[DFT-r2SCAN] Ni5B2 (space group C2/c), (201) surface, spin polarization neglected: vacuum work function = 5.01 eV
[DFT-r2SCAN] InZr4N3 (space group P63/mmc): elongation of the Wulff polyhedron = 1.08, flatness of the Wulff polyhedron = 1, fraction of the Wulff shape covered by the predominant {hkl} family = 45 %, area-weighted mean surface energy from the Wulff construction = 1.84 J m-2, formation energy of a 5 nm nanoparticle = -1.375 eV/atom, equilibrium crystal shape (ECS) sphericity Ψ = 0.94
[the study of doping limits (r2SCAN, against HSE06's band edges)] Ta3O6N (space group Cm): p-type Fermi level limit above E_v = 3.22 eV
[DFT-HSE06] calcium carbonate (space group P-1): formation energy = -2.34 eV/atom; vs expt.: CaCO3 (limestone (calcite), R-3c): formation enthalpy = -1206.9 kJ/mol (298.15 K)
[DFT-HSE06] SbSe2 (space group C2/m): calculated band gap = 1.08 eV
[HSEsol] Cd7Al8SnSb8Te8 (space group P1): calculated E_g (with SOC) = 1.16 eV, D_calc = 5.17 g/cm3, signed distance to the hull of all other phases (positive above) = 58 meV/atom
[DFT-r2SCAN] Cu8Ag (space group I4/mmm), (001) surface: surface energy σ = 1.25 J m-2
[r2SCAN+rVV10] Ge2Sb2Se5 (space group P-3m1), neutral selenium vacancy, μ_Se at the Se-rich limit: defect formation energy = 1.62 eV
[r2SCAN+rVV10] Mo3I8 (space group P-3m1): V/N = 33.7 Å³/atom
[DFT-r2SCAN] iron monoboride (space group Cmcm), (111) surface (remark: on (111), next to Fe): r2SCAN activation energy for dissociation of adsorbed H2 = 0.21 eV, r2SCAN activation energy for H2 dissociation from the gas phase = 0.12 eV, TS energy for H2 bond scission calculated with the r2SCAN meta-GGA = 0.12 eV
[DFT-r2SCAN] MoRh2 (space group Pnma): total magnetic moment per atom = 0.00 μ_B/atom
[the study of a defect (r2SCAN, against HSE06's band edges)] Ca3SiO (space group Pnma), interstitial carbon atom: E_form (mid-gap Fermi level, growth conditions favoring the defect) = 2.05 eV, energy to form the interstitial from its elemental reservoir at a mid-gap Fermi level = 1.95 eV
[DFT-r2SCAN] Ca2MnPt2 (space group Immm), (112) surface: vacuum work function = 3.34 eV
[DFT-r2SCAN] CuHg2InS4 (space group Pmn21), (100) surface: surface energy σ = 0.34 J m-2
[r2SCAN+rVV10] ordered Ga0.75Al0.25P (space group I-42m): total magnetic moment per atom = 0.00 μ_B/atom
[DFT-PBEsol] LiRh2Si2 (space group P4/mbm): V/N = 13.3 Å³/atom
[DFT-r2SCAN] Zr3O (space group R-3c), (11-26) surface: surface energy σ = 2.01 J m-2
[r2SCAN+D4] Li4OBr2 (space group I4/mmm): D_calc = 3.26 g/cm3, signed distance to the hull of all other phases (positive above) = 7 meV/atom
[DFT-PBEsol] Re2Al (space group I4/mmm), (105) surface: vacuum work function = 4.63 eV
[r2SCAN+U] PbTi2SnO6 (space group Amm2): formation energy = -2.52 eV/atom
[DFT-r2SCAN] Lu8Y7MoO18(O2)7 (space group Cm): total magnetic moment per atom = 0.06 μ_B/atom
[r2SCAN+U] CaFeO(AsO4) (space group P-1): bulk modulus B_0 = 111 GPa
[DFT-HSE06] Na2Mg3SnS6 (space group C2/m): calculated smallest valence-to-conduction band separation at the same k-point = 2.64 eV, D_calc = 3.11 g/cm3
[DFT-r2SCAN] Gd4C2I5 (space group Immm), (011) surface: surface energy σ = 0.14 J m-2
[r2SCAN+rVV10] Y3Zr2Sb3 (space group P63/mcm), (10-10) surface: surface energy σ = 1.27 J m-2
[DFT-r2SCAN] SrB4Se7 (space group Pmn21), (010) surface: ionisation energy = 4.87 eV
[DFT-r2SCAN] Cs2NaInF6 (space group Fm-3m): self-trapped hole (STH) level above E_v = 4.27 eV, self-trapping energy E_ST of a hole = 1.536 eV
[DFT-PBEsol] Zr5Sn2C3 (space group R-3m), (01-12) surface: surface energy σ = 1.84 J m-2
[r2SCAN+rVV10] aluminum phosphate (space group I-4): modulus of rigidity = 23 GPa, modulus of elasticity in tension = 51 GPa; vs expt.: AlPO4 (berlinite, P3121): shear modulus = 33 GPa (298 K, isotropic average, constant electric field)
[r2SCAN+rVV10] Sr3Al2O6 (space group R-3), (10-11) surface (remark: may be polar): surface energy σ = 1.57 J m-2
[DFT-r2SCAN] Ba2MoO4 (space group I4/mmm): proportion of the equilibrium crystal habit covered by {001} faces = 48.2 %
[r2SCAN+rVV10] Gd4PbSb2 (space group I-42d), (310) surface: surface energy σ = 1.10 J m-2